oxygen vacancy close to the interface between SiO$_2$ and the polar faces of 4H-SiC (model 3), 3.8 Å into the amorphous SiO2 from interface 1, the Si face, (0001), of 4H-SiC against SiO2, at a site bonded to 2 Si, Fermi level at the VBM of 4H-SiC, against O2 molecules / hybrid DFT (HSE06) (remark: one site in one model; includes a wider rearrangement of the stack; its rebonding leaves an atom further out short of a bond; not converged with the cell's size; not checked against measurements) / formation energy (charge +2): 3.22 eV
β-Si$_3$N$_4$(10$\bar{1}$0) terminated by 4.5 NH$_2$ and 4.5 NH per nm², after substitution of 1.5 NH$_2$ per nm² by Br, 1.32 nm² cell / rev-vdW-DF2//r2SCAN+rVV10 / shift of the vacuum level from the unmodified surface (against the potential deep in the slab): 0.64 eV
additional N atom in a-W$_{36}$Si$_{14}$N$_{50}$, in one cell, at the highest saddle of the easiest endless path, with nearby atoms W 1.78, W 1.95, W 2.42 Å away, without zero-point energy / RPBE on rescaled r2SCAN geometries (remark: not checked against measurements; an unconverged hop may be higher; exchange with the host's own atoms wasn't searched, and may be easier; for H in metallic glasses such barriers are mostly above the measured ones; a learned potential made the glass) / activation energy of permeation (per atom, from N2 gas): 2.49 eV / activation energy of diffusion: 3.71 eV
reaction Mo((CH3)3CN)2(NH2)* → Mo((CH3)3CN)(NH2)* + (CH3)3CN* on Mo/N-terminated β-Mo2N(001) / harmonic transition-state theory on RPBE//rev-vdW-DF2 (remark: the program warned about an electronic state; only an estimate, as no saddle converged) / log10 of the forward rate constant in s⁻¹ (200 °C): 4.6 / log10 of the forward rate constant in s⁻¹ (300 °C): 6.2 / log10 of the forward rate constant in s⁻¹ (400 °C): 7.3 / log10 of the backward rate constant in s⁻¹ (300 °C, per site at unit coverages): 4.6